Simulation summary

r2SCAN+rVV10 predicts that the ligand transfer F* + SOCl2 → Cl* + SOFCl, which hands Cl to a top Zr atom (originally bonded to 6 F) on β-ZrF4(100) (1.54 nm² cell) has a ZPE correction to E_a (from the adsorbed state) of -0.03 eV, a ZPE correction to E_TS (referenced to separated reactants) of 0.02 eV, a zero-point energy contribution to the adsorption energy prior to reaction of 0.05 eV and a ΔE_ZPE for the reaction, from isolated reactants to isolated products of 0.01 eV.
HISS predicts that H interstitial in an amorphous In-Sn mixed oxide (In:Sn = 5:1 by moles of metal) (remark: a learned potential made the glass; not checked against measurements; some of its traps are shallow in r2SCAN, and may ionise in a larger cell) has a σ[ε(+1/-1)] over samples, each charge at its lowest-energy site of 0.27 eV.